Computed values

With transition-state theory on optB88-vdW//r2SCAN+rVV10 (no better than guessing on published processes), we obtain for the initial uptake of bis(cyclopentadienyl)dimethylhafnium with no inhibitor on bare W(110) versus amorphous Si3N4 with 4.3 NH2 and 4.3 NH per nm² (precursor supplied at 10 Pa) (remark: r2SCAN+rVV10 missed its lab check on sticking probabilities; first steps on ideal surfaces, not a film's selectivity; one patch of a glass that a learned potential made; the slab has a lower form; this approach missed its lab check on selectivity; uptake on W(110) may be too high) a log10 of the uptake rate on W(110) over that on Si3N4 (150 °C) of 7.0, a log10 of the uptake rate on W(110) over that on Si3N4 (250 °C) of 7.0 and a log10 of the uptake rate on W(110) over that on Si3N4 (350 °C) of 7.0.